Simulation summary

At the MACE-MPA-0 (machine-learned potential) level, Pb2SnHf3O9 (space group P4/mmm, #123) (remark: without LO-TO splitting) shows a maximum zone-center phonon frequency (no LO-TO splitting) of 746 cm^-1.

According to SevenNet-0 (machine-learned potential), TiVSi (space group P4/nmm, #129) (remark: without LO-TO splitting) has a maximum zone-center phonon frequency (no LO-TO splitting) of 391 cm^-1.